Simulation summary

RPBE on r²SCAN+rVV10 geometries run on ferroelectric Pca2_1 Hf0.5Zr0.5O2(001) film sandwiched between Ta-terminated TaN(111) electrodes under short-circuit conditions, 8 cation planes thick, ordered alloy, rock-salt TaN strained to fit the film, abrupt single-domain model, polarization counted from cubic fluorite, with 1/2 F added for each outermost cation at its top interface, at the top electrode (remark: the same calculation in r2SCAN+rVV10 missed its lab check; an electrode reconstructed; includes any change in the interface's bonding) finished: change in electron barrier height on polarisation reversal (pointing away from the electrode minus towards it) = 0.45 eV
PBEsol with a finer k-mesh on r²SCAN+rVV10 geometries run on shorted metal-ferroelectric-metal structure of Pca2_1 Hf0.5Zr0.5O2(001) with W(110) as top and bottom electrodes, 8 cation planes thick, ordered alloy, bcc W strained to fit the film, abrupt single-domain model, polarization counted from cubic fluorite, with Mo in place of all the outermost cations and 1 O added for each outermost cation at its top interface, at the bottom electrode (remark: the same calculation in r2SCAN+rVV10 missed its lab check; sensitive to spin; includes any change in the interface's bonding) finished: change in electron barrier height on polarisation reversal (pointing away from the electrode minus towards it) = -0.42 eV
r²SCAN+rVV10 run on a shorted capacitor of polar (Pca21) ZrO2 (111) between Pd(111) electrodes, 6 cation planes thick, fcc Pd strained to fit the film, abrupt single-domain model, polarization counted from cubic fluorite (remark: this method missed its lab check; includes any change in the interface's bonding) finished: change in electron barrier height on polarisation reversal (pointing away from the electrode minus towards it) = 0.15 eV, effective charge-screening length l_eff = 0.023 angstrom
RPBE on r²SCAN+rVV10 geometries run on a shorted capacitor of wurtzite Zn0.67Mg0.33O (0001) between N-ended WN(0001) electrodes, 8 cation planes thick, ordered alloy with zigzag chains of the rarer cation, NiAs-type WN strained to fit the film, abrupt single-domain model (remark: the same calculation in r2SCAN+rVV10 missed its lab check; an electrode reconstructed; carriers spilled into the film in r2SCAN+rVV10, so barriers and fields reflect a pinned band edge, not the interface; includes any change in the interface's bonding) finished: change in electron barrier height on polarisation reversal (pointing away from the electrode minus towards it) = 0.49 eV